Within DFT-PBEsol, Ruddlesden-Popper Sr4Ti3O10 with 2 La for Sr and 2 Na for Sr in 2 formula units (lowest arrangement found, stress-free, space group Pc, the ideal Ruddlesden-Popper cell's axes a ≤ b, single domain at 0 K and fixed strain) (remark: the same calculation in r2SCAN+rVV10 missed its lab check; the Ruddlesden-Popper cell can't hold tilts that may lower it; the cell is polar, so this may be a frozen ferroelectric's response; its symmetry isn't settled) is found to have a permittivity between fields of ±1 MV/cm (along b) of 106, a polarization induced by 1 MV/cm (along b, in the stiffer sense) of 8.70 μC/cm², an energy density stored at 1 MV/cm (along b, in the stiffer sense) of 3.96 J/cm³, a polarization induced by 1 MV/cm (along b, in the softer sense) of 9.95 μC/cm² and an energy density stored at 1 MV/cm (along b, in the softer sense) of 4.54 J/cm³.